Compound  Case  Method  Remark  Hf 4f7/2 BE (vs. E_vac of the adsorbate-free surface, one-point calibration to experiment) [eV]
aminated monoclinic HfO2(001), with 3.8 bridging NH2 and 3.8 bridging OH per nm²  surface Hf atom (bonded to 5 O and N, and to As of the adsorbate; 1.3 Å below the adsorbate-free surface's top heavy atom) beside intact adsorbed AsH3, coverage 0.95 per nm²  PBEsol ΔSCF on r2SCAN+rVV10 geometries  its lab check passed, but had no case like this; the surface is metastable, as it has a lower form; its calibration, in a metal, may not carry over; less sure for a transition metal in a compound  20.21